{"compound": "rhombohedral Bi2Se2S", "space_group": "R-3m", "method": "vdW-DF3-opt2", "mass density [g/cc]": 7.26, "energy relative to competing phases [meV/atom]": -6}
{"compound": "triclinic Sr4BiV6MoO22", "space_group": "P1", "method": "r²SCAN", "formation energy from the elements [eV/atom]": -2.73}
{"compound": "tetragonal intermetallic RuIr4", "space_group": "I4/m", "method": "r²SCAN", "shear elastic modulus [GPa]": 246, "modulus of elasticity [GPa]": 605}
{"compound": "triclinic Te17Se12", "space_group": "P1", "method": "a search for surface states (r²SCAN+rVV10)", "remark": "may differ on a face or cut of like energy", "calculated combined extension of occupied and unoccupied surface states into the gap [eV]": 0.67}
{"compound": "hexagonal intermetallic Ca3Au2Pb3", "space_group": "P-62m", "method": "r²SCAN", "shear elastic modulus [GPa]": 23, "modulus of elasticity [GPa]": 59}
{"compound": "monoclinic Pd5Te7 (palladium telluride)", "space_group": "C2/m", "system": "(101) facet", "method": "r²SCAN", "specific surface energy [J/m2]": 0.28}
{"compound": "monoclinic Na3Fe5O9 (sodium iron oxide)", "space_group": "C2/c", "method": "HSE", "total magnetic moment per atom [Bohr magnetons per atom]": 0.00}
{"compound": "LiGaS2", "space_group": "Pna21", "method": "the study of doping limits (r²SCAN+rVV10, against HSE06's band edges)", "n-type doping limit (E_CBM − E_F) [eV]": 0.90, "lowest Fermi level attainable by p-type doping, referenced to the VBM [eV]": 0.71, "larger of the n-type and p-type doping limits [eV]": 0.90}
{"compound": "tetragonal Ag6MgS4 (silver magnesium sulfide)", "space_group": "P4_2/nmc", "method": "G0W0@r²SCAN (with r²SCAN's spin-orbit coupling added)", "calculated minimum direct band gap (G0W0+SOC) [eV]": 1.73, "calculated energy difference between the lowest direct and fundamental quasiparticle gaps (G₀W₀ including spin–orbit coupling) [eV]": 0.02}
{"compound": "tetragonal SrAu2Ge2 (strontium gold germanide)", "space_group": "I4/mmm", "method": "r²SCAN", "bulk resistivity at room temperature [μΩ·cm]": 22.7}
{"compound": "MgCd2Se2S", "space_group": "Cmc21", "system": "(100) surface", "method": "r²SCAN", "specific surface energy [J/m2]": 0.36}
{"compound": "monoclinic LiTa3O8 (lithium tantalum oxide)", "space_group": "C2/c", "method": "HSE", "calculated band gap [eV]": 4.98}
{"compound": "orthorhombic intermetallic ZrIr", "space_group": "Cmcm", "method": "r²SCAN", "formation energy from the elements [eV/atom]": -0.97}
{"compound": "orthorhombic Zn2AlO2N", "space_group": "Cmc2_1", "method": "r²SCAN+rVV10", "K_0 [GPa]": 167}
{"compound": "orthorhombic intermetallic Au5ZnGa", "space_group": "Cmcm", "method": "RPBE", "DFT-RPBE adsorption energy E_ads of O [eV]": 1.561, "adsorption energy of OOH calculated with the RPBE functional [eV]": 3.54, "O adsorption energy minus OOH adsorption energy (RPBE) [eV]": -1.98}
{"compound": "trigonal CaZn2F6 (calcium zinc fluoride)", "space_group": "P-31m", "method": "r²SCAN", "shear elastic modulus [GPa]": 32, "modulus of elasticity [GPa]": 84}